Q: What does r²SCAN+rVV10 give for a surface W atom (bonded to O and 10 W, and to C of the adsorbate; 1.1 Å below the adsorbate-free surface's top heavy atom) beside the adsorbed product of the step ZnEt2 → ZnEt* + Et* on O(2×1)/W(110) with threefold-hollow adsorption at θ_O = 0.5 (θ = 0.88 nm⁻²) (remark: the product may have lower forms)?
A: The bond distance R(W–O) is 2.08 Å, the lower end of the W–W bond-length range is 2.61 Å, the d_max(W–W) is 3.26 Å and the r(W_surf–C_ads) is 2.26 Å.